First-principles data

According to r2SCAN, Y3BiO7 (Cmcm) has a volume of 13.8 Å³/atom.